At the rev-vdW-DF2 level, the reaction Ti(HI)NI2* → TiNI2* + HI* on N/Ti-terminated TiN(100) (remark: this method puts whole depositions too far uphill; a bond is so stretched that an adsorbate may be little more than its pieces) shows a ΔE_rxn (species adsorbed separately) of 0.08 eV.
At the rev-vdW-DF2 level, the surface reaction CH2C(CH2)CH2O(ads) → tmm(ads) + O(ads) on Ru(10-11) (tmm: trimethylenemethane) (remark: not checked against measurements) shows a ΔE_rxn (species adsorbed separately) of -1.08 eV.
According to HSE06-D3(BJ)//r2SCAN+rVV10, the reaction H* + H* → H2(g) (recombinative desorption) at the two atoms of one dimer (Si-H and Si-H) on otherwise clean Si(001)-2x1 strained in plane by −3.0% (2.22 nm² slab cell) (remark: not checked against measurements) has an overall reaction energy, products separated of 1.98 eV, an energy of reaction to the adsorbed products (desorption not included) of 1.87 eV and an E_des (product) of 0.11 eV.
According to RPBE//rev-vdW-DF2, the reaction CH3O* → HCHO* + H* on Pt(111) (remark: not checked against measurements) has a ΔE_rxn (species adsorbed separately) of -0.31 eV.
At the optB88-vdW//rev-vdW-DF2 level, the loss of one H atom from adsorbed AlH2I to the Cu(111) surface, leaving AlHI* and H* (remark: this method puts whole depositions too far uphill; an adsorbate has partly split) shows a ΔE_rxn (species adsorbed separately) of -0.05 eV.
According to optB88-vdW//rev-vdW-DF2, the reaction CHCHCHCHCH* → CHCHCCHCH* + H* on Mo(110) (remark: not checked against measurements) has a ΔE_rxn (species adsorbed separately) of -0.42 eV.
At the rev-vdW-DF2//r2SCAN+rVV10 level, the reaction OH* + Hhfac → hfac* + H2O (Hhfac = hexafluoroacetylacetone (enol)) on methylated a-SiO2 representing SiOCH, with surface densities of 2.8 nm⁻² for Si-CH3 and 1.4 nm⁻² for OH (lateral cell area: 1.45 nm²) (remark: not checked against measurements; one patch of a glass that a learned potential made; the slab may have a lower form) shows an energy change of reaction from isolated reactants to adsorbed products of 0.11 eV, a ΔE, separated reactants → separated products of 0.28 eV and a byproduct desorption energy, E_des of 0.17 eV.
According to rev-vdW-DF2, the reaction CH3C* → CH2C* + H* on Si-terminated PtSi(011) (axes b < a < c) (remark: not checked against measurements; the surface itself rearranges) has a ΔE_rxn (species adsorbed separately) of -0.02 eV.
At the r2SCAN+rVV10 level, the reaction O-H* + MoCl5 → O-MoCl4* + HCl at a full inhibitor layer of butanethiol (bound by BuSH + OH* → C4H9S* + H2O; 3.1 per nm²) on amorphous Ta2O5 with 4.7 OH per nm² (1.27 nm² cell) (remark: not checked against measurements; one patch of a glass that a learned potential made; other bonds change too; the reference layer relaxed to a lower form; the slab has a lower form) shows an energy change of reaction from isolated reactants to adsorbed products of -0.50 eV and a ΔE, separated reactants → separated products of -0.32 eV.
According to ωB97M-V//r2SCAN+rVV10, the reaction Co(CO)3(NO) → Co(CO)2(NO)* + CO on amorphous Si3N4 surface with 4.3 NH2 nm⁻² and 4.3 NH nm⁻² (lateral cell area: 1.16 nm²) (remark: not checked against measurements; its edge-sharing tetrahedra may be unusually reactive; its electronic state is in doubt; one patch of a glass that a learned potential made; the slab has a lower form) has an energy change of reaction from isolated reactants to adsorbed products of -0.31 eV, a ΔE, separated reactants → separated products of -0.08 eV and a byproduct desorption energy, E_des of 0.23 eV.
According to r2SCAN+rVV10, the reaction O-[C5H13O2Si]* + Hf(NEtMe)4 → O-Hf(NEtMe)3* + [C5H13O2Si]NEtMe* (Hf(NEtMe)4 = tetrakis(ethylmethylamido)hafnium) at a full inhibitor layer of trimethoxy(propyl)silane (bound by Si(nPr)(OMe)3 + H* → SiC5H13O2* + CH4O; 2.5 per nm²), less one molecule per cell, on a-HfO2 (6.7 OH/nm²) (lateral cell area: 1.19 nm²) (remark: not checked against measurements; one patch of a glass that a learned potential made; other bonds change too) has an energy change of reaction from isolated reactants to adsorbed products of -0.10 eV.
At the optB88-vdW//rev-vdW-DF2 level, Mo(NH3)Cl2* → Mo(HCl)(NH2)Cl* on the Mo/N-terminated β-Mo2N(001) surface (remark: this method puts whole depositions too far uphill) shows a ΔE_rxn (species adsorbed separately) of 1.36 eV.
According to r2SCAN+rVV10//rev-vdW-DF2, CHC(C)O(a) → CCO(a) + CH(a) on oxygen-precovered rhodium (211) at 16.9 O nm⁻² (simulation cell of 1.07 nm² in the surface plane) (remark: not checked against measurements; the surface itself rearranges; the layer rearranges into a higher form than its reference, and a lower one may exist; an adsorbed state may be short-lived; the layer rearranges into a lower form than its reference; the layer has a lower arrangement that the search missed; may include a further rebuilding of the surface; the layer is metastable; the slab's lower magnetic state isn't used) has a ΔE_rxn (species adsorbed separately) of -0.83 eV.
According to RPBE//r2SCAN+rVV10, the reaction Et2S → C2H5S* + C2H5* (Et2S = diethyl sulfide) on bare W(110) (1.13 nm² cell) (remark: not checked against measurements) has an energy change of reaction from isolated reactants to adsorbed products of -1.86 eV.
According to optB88-vdW//rev-vdW-DF2, the fragmentation of adsorbed SiI3OCH(CH3)2 into CH3CH(CH3)O and SiI3 adspecies on Si-terminated TiSi2(111), Strukturbericht C54 (remark: not checked against measurements) has a ΔE_rxn (species adsorbed separately) of -0.67 eV.
At the rev-vdW-DF2 level, *CH3CH → *CH2CH + *H on t-MoSi2(112) (tetragonal phase, Si-terminated) (remark: not checked against measurements) shows a ΔE_rxn (species adsorbed separately) of 0.07 eV.